Computed values

Compound; Space group; Theory; Result
monoclinic ordered Na₀.₇₅Li₀.₂₅O; Cm, monoclinic; r²SCAN; calculated band gap E_g 2.7 eV
orthorhombic CaMg₂Rh; Pnma, orthorhombic; PET-MAD-S 1.6 (machine-learned potential); lowest Γ-point phonon frequency excluding acoustic modes (imaginary reported as negative) 75.04 cm^-1